- In2Se (P63/mmc, No. 194): DFT-HSE06 density of states within about 0.2 eV of the Fermi level 0.291 states/eV per atom
- S2Ti (P63/mmc, No. 194): r²SCAN+D3(BJ) density of states within about 0.2 eV of the Fermi level 0.228 states/eV per atom
- CoHf3Sb2Ti3 (P-62m, No. 189): DFT-r2SCAN density of states within about 0.2 eV of the Fermi level 0.674 states/eV per atom, shear modulus (Hill average) 71.83 GPa, Young's modulus (Hill average) 182.1 GPa, elastic constant C11 234.1 GPa, elastic constant C12 104.9 GPa, elastic constant C13 75.96 GPa
- PdSb3Ti2 (P-4m2, No. 115): DFT (LDA) density of states within about 0.2 eV of the Fermi level 0.766 states/eV per atom
- B3N4Sb (Cm, No. 8): DFT-PBEsol density of states within about 0.2 eV of the Fermi level 0.156 states/eV per atom
- Ta5V2 (R-3m, No. 166): DFT-PBEsol density of states within about 0.2 eV of the Fermi level 1.465 states/eV per atom
- OsPd4Sc5 (P4/mmm, No. 123): r²SCAN+SOC density of states within about 0.2 eV of the Fermi level 0.485 states/eV per atom
- PbW3 (Pm-3n, No. 223), under biaxial strain of +1.5% in the (111) plane: DFT-PBEsol density of states within about 0.2 eV of the Fermi level 0.580 states/eV per atom, energy relative to the unstrained cell 6.329 meV/atom, mean in-plane stress, positive in tension 3.908 GPa
- InGaSb2 (P4/mmm), +3% uniaxial strain along [110]: DFT-r2SCAN density of states within about 0.2 eV of the Fermi level 0.566 states/eV per atom, mean Fermi velocity 8.578 10⁵ m/s
- rock-salt PSc: TPSS density of states within about 0.2 eV of the Fermi level 0.123 states/eV per atom
- AgRh7 (Fm-3m, No. 225), under biaxial strain of -2.4% in the (001) plane: vdW-DF3-opt2 density of states within about 0.2 eV of the Fermi level 1.549 states/eV per atom, energy relative to the unstrained cell 18.96 meV/atom, mean in-plane stress, positive in tension -9.159 GPa
- CdRhSi2 (P4/nmm, No. 129): DFT (LDA) density of states within about 0.2 eV of the Fermi level 0.300 states/eV per atom
- Ir2V3 (P4/mmm, No. 123): AM05 density of states within about 0.2 eV of the Fermi level 0.984 states/eV per atom
- NOZr3 (R-3, No. 148), +1.12% [1-100]/[0001] shear strain: DFT (LDA) density of states within about 0.2 eV of the Fermi level 0.498 states/eV per atom
- NbV2Si (Ama2): MS1 density of states within about 0.2 eV of the Fermi level 1.209 states/eV per atom
- Ag2BaSiZn (Imm2, No. 44): DFT-PBEsol density of states within about 0.2 eV of the Fermi level 0.347 states/eV per atom
- RuTa5 (C2/m, No. 12), under biaxial strain of -1.5% in the (001) plane: DFT-PBEsol density of states within about 0.2 eV of the Fermi level 0.690 states/eV per atom, energy relative to the unstrained cell 8.896 meV/atom, mean in-plane stress, positive in tension -5.636 GPa
- InPd6 (R-3, No. 148): DFT-HSE06 density of states within about 0.2 eV of the Fermi level 0.597 states/eV per atom
- P4TaTi3 (C2, No. 5): DFT-PBEsol density of states within about 0.2 eV of the Fermi level 0.932 states/eV per atom
- Hf2Ta5 (I4/mmm, No. 139): r²SCAN+rVV10 density of states within about 0.2 eV of the Fermi level 1.410 states/eV per atom
- MoRu3 (Pmm2, No. 25): DFT (LDA) density of states within about 0.2 eV of the Fermi level 0.918 states/eV per atom, mean Fermi velocity 4.537 10⁵ m/s
- Ni2W (I4/mmm, No. 139), at the lattice parameters of NbNi2: r²SCAN+rVV10 density of states within about 0.2 eV of the Fermi level 0.578 states/eV per atom, mean Fermi velocity 1.715 10⁵ m/s
- FeLa2MgSe6 (R-3, No. 148): BEEF-vdW density of states within about 0.2 eV of the Fermi level 0.637 states/eV per atom, spin polarisation near the Fermi level -58.38 %, largest spin moment on one atom 1.296 μB
- SiTa2 (I4/mcm, No. 140), +1.6% [100] uniaxial strain: HISS density of states within about 0.2 eV of the Fermi level 0.341 states/eV per atom, energy relative to the unstrained cell 3.101 meV/atom, uniaxial stress, positive in tension 4.130 GPa
- CoGeLa (I41md, No. 109): DFT-r2SCAN density of states within about 0.2 eV of the Fermi level 0.712 states/eV per atom, shear modulus (Hill average) 30.77 GPa, Young's modulus (Hill average) 83.49 GPa, elastic constant C11 148.9 GPa, elastic constant C12 57.45 GPa, elastic constant C13 80.25 GPa
- Al2AsB2N3 (P3m1, No. 156), at the lattice parameters of Ga2B2N3As: r²SCAN+rVV10 density of states within about 0.2 eV of the Fermi level 0.160 states/eV per atom
- Co3CuTaTi (R3m, No. 160), +1.6% [0001] uniaxial strain: HISS+SOC density of states within about 0.2 eV of the Fermi level 0.555 states/eV per atom, energy relative to the unstrained cell 2.941 meV/atom, uniaxial stress, positive in tension 4.644 GPa
- Ca2CuP2Pd (P-6m2, No. 187), under biaxial strain of +1% in the (0001) plane: OFR2 density of states within about 0.2 eV of the Fermi level 0.264 states/eV per atom, energy relative to the unstrained cell 2.617 meV/atom, mean in-plane stress, positive in tension 2.408 GPa
- MoCo3B2 (P6/mmm), on the lattice of NbCo3B2: HSE12s (remark: doubtful) density of states within about 0.2 eV of the Fermi level 0.326 states/eV per atom
- Sn3Te4 (R-3m, No. 166): vdW-DF3-opt1 density of states within about 0.2 eV of the Fermi level 0.234 states/eV per atom
- CrB-type BV, -4.5% [010] uniaxial strain: r²SCAN+rVV10 density of states within about 0.2 eV of the Fermi level 0.271 states/eV per atom, mean Fermi velocity 3.804 10⁵ m/s
- monteponite (CdO), under biaxial strain of +0.8% in the (001) plane: WC density of states within about 0.2 eV of the Fermi level 0.226 states/eV per atom, mean Fermi velocity 2.259 10⁵ m/s